First-principles data

Q: What does r²SCAN on HSE06 geometries give for Cl on O's site next to Hf on Zr's site in monoclinic ZrO2 [P21/c] (charge 0, spin 1/2, on the O site with 3 Zr at a mean 2.09 Å, about C1 symmetry, nucleus: Zr with 7 O at 2.03 to 2.32 Å, 4.02 Å from the atom with the most spin) (remark: hardly checked against measurements for such a metal; the orbital term is left out, and may be large; the isotropic part lacks core polarization; in a test radical the isotropic part was over 25% off the all-electron value)?
A: The b(⁹¹Zr) (axial hf coupling, A∥ = a + 2b) is 0.96 MHz.

Q: What does PBEsol on HSE06 geometries give for Ti on Hf's site next to Y on Zr's site in HfZrO4 [Pc] (polar orthorhombic phase, Hf and Zr in alternate (001) planes, charge 0, spin 1/2, about C1 symmetry, nucleus: Zr with 7 O at 1.98 to 2.29 Å, 3.15 Å from the atom with the most spin) (remark: hardly checked against measurements for such a metal; a lower, rearranged state exists; the isotropic part lacks core polarization)?
A: The b(⁹¹Zr) (axial hf coupling, A∥ = a + 2b) is -0.38 MHz.

Task: estimate the DD-PBE0 on HSE06 geometries result for a Sc-for-Al substitution complexed with a Zr-for-Al substitution in aluminum nitride (AlN) (charge 0, spin 1/2, about C1 symmetry, nucleus: Zr with 4 N at 2.04 to 2.12 Å, part of the defect and with the most spin) (remark: hardly checked against measurements for such a metal; the orbital term is left out, and may be large; the isotropic part lacks core polarization).
Answer: b(⁹¹Zr) (axial hf coupling, A∥ = a + 2b) -26.4 MHz

Q: What does r²SCAN on HSE06 geometries give for a F-for-O substitution complexed with a N-for-O substitution in zirconium silicate (ZrSiO₄) [I4₁/amd, no. 141] (charge -1, spin 1/2, about Cs symmetry, nucleus: Zr with 7 O at 2.15 to 2.32 Å and 1 F at 2.26 Å, with the most spin) (remark: hardly checked against measurements for such a metal; this charge is never the stable one; the orbital term is left out, and may be large; the isotropic part lacks core polarization; in a test radical the isotropic part was over 25% off the all-electron value)?
A: The b(⁹¹Zr) (axial hf coupling, A∥ = a + 2b) is 22.8 MHz.